{"formula": "monoclinic Br2HfI4Tl2", "sg": "C2/m, No. 12", "xc": "r2SCAN + SOC", "valence-band spin splitting [meV]": 0.00, "α (VB spin splitting) [eV Å]": 0.00, "spin splitting of the conduction band [meV]": 0.00, "CB spin-splitting coefficient α [eV Å]": 0.00}
{"formula": "monoclinic Al3Mo2V4", "sg": "C2/m, No. 12", "xc": "DFT (r2SCAN)", "electronic DOS at the Fermi energy [per eV per atom]": 0.76}
{"formula": "tetragonal Cu3Sb4Sr2Zn", "sg": "P-4m2, No. 115", "xc": "DFT (r2SCAN)", "real part of the relative permittivity at 633 nm": 12, "absorptive part ε2 of the complex permittivity for 633 nm light": 9.9}
{"formula": "monoclinic AgAu4Ga2", "sg": "C2/m, No. 12", "xc": "DFT (r2SCAN)", "ε″ (interband, 0.5 eV)": 47, "ε″ (interband, 0.75 eV)": 38, "ε″ (interband, 1 eV)": 50, "ε″ (interband, 1.25 eV)": 49, "ε″ (interband, 1.5 eV)": 36, "ε″ (interband, 2 eV)": 21}